Calculated properties

Rh3IrZn2 (P4/mmm)
functional: DFT (r2SCAN)
product of resistivity and electron mean free path along the least favourable axis: 13.6 ×10⁻¹⁶ Ω m²